Computed values

1. perovskite BaTiO3 with 1 Zn for Ti and 2 Nb for Ti in 8 formula units, lowest arrangement found, stress-free, space group Cm: r²SCAN+rVV10 (remark: not checked against measurements) effective CN of Zn atoms 6, max. Zn displacement from ideal site 0.04 angstrom, mean niobium–ligand distance 1.985 angstrom, minimum bond length around Nb 1.926 angstrom, effective CN of Nb atoms 5.7, max. Nb displacement from ideal site 0.10 angstrom
2. Na/Y co-doped rocksalt ZnO with 25% Na and 25% Y on the cation sites, stress-free, Zn₂₄Na₁₂Y₁₂O₄₈ SQS supercell, one configuration: r²SCAN+rVV10 average effective coordination number of Zn 4.8, mean Zn bond length 2.104 angstrom, average effective coordination number of Y 5.9, mean Y bond length 2.254 angstrom, average effective coordination number of Na 5.6, mean Na bond length 2.365 angstrom
3. layered hexagonal (held flat) ZnO with Li on 25% of the cation sites and In on 25% of the cation sites, stress-free, one quasi-random Zn24Li12In12O48 cell: r²SCAN+rVV10 average effective coordination number of Zn 4.2, mean Zn bond length 2.014 angstrom, average effective coordination number of Li 3.9, mean Li bond length 2.029 angstrom, average effective coordination number of In 4.7, mean In bond length 2.114 angstrom
4. rock salt ZnO with Ca on 16.7% of the cation sites, stress-free, one quasi-random Zn40Ca8O48 cell: r²SCAN+rVV10 average effective coordination number of Zn 5.8, mean Zn bond length 2.142 angstrom, average effective coordination number of Ca 5.9, mean Ca bond length 2.272 angstrom, average effective coordination number of O 5.8, mean O bond length 2.159 angstrom
5. zinc-blende-phase ZnO alloyed with Se on 4.17% of the anion sublattice, unstrained Zn₄₈O₄₆Se₂ supercell: r²SCAN+rVV10 average effective coordination number of Zn 3.9, mean Zn bond length 1.975 angstrom, average effective coordination number of O 4.0, mean O bond length 1.971 angstrom, average effective coordination number of Se 4.0, mean Se bond length 2.339 angstrom